First-principles data

Formula, Space group, System, Method, Remark, Result
tetragonal Cu2CdGeSe4, -, H in an interstitial position, a hydrogen-like model (on r2SCAN's band mass), a hydrogen-like estimate, donor ionisation energy (E_C − E_D) 0.01 eV; energy separation between the deepest defect level and the nearest band edge 0.01 eV
BaMg5Ge3, Cmcm, -, DFT-r2SCAN, -, volume 23.6 Å³/atom
Cr3MnFe4Al8Si8, Cmm2, (100) surface, DFT-r2SCAN, -, γ_surf 1.68 J/m^2
PbHg6As2S2F6, P3m1, -, DFT-r2SCAN, -, modulus of elasticity in shear 3 GPa; Young's modulus 9 GPa
KTiIO6(0001) surface, P312, -, "HSE06, with the vacuum from r2SCAN+rVV10", -, HSE06 ionization potential 6.48 eV; HSE06 electron affinity of the most stable surface 2.69 eV
thortveitite-type Mn2P2O7, -, -, r2SCAN+U, -, incompressibility 126 GPa
MgCu6Ga6, Immm, -, DFT-r2SCAN, -, volume 14.1 Å³/atom
CaScHf3N5, C2/m, (11-2) surface, DFT-r2SCAN, -, vacuum work function 1.81 eV
Sc2Os, I4/mmm, -, DFT-r2SCAN, -, volume 20.2 Å³/atom
BaO3, Aea2, -, DFT-r2SCAN, -, volume 16.8 Å³/atom
Cs3(SH)2(SeH), P-1, -, DFT-HSE06, -, volume 33.0 Å³/atom
LiGeSeS, P21, -, r2SCAN+D4, -, net spin moment 0.00 μB per atom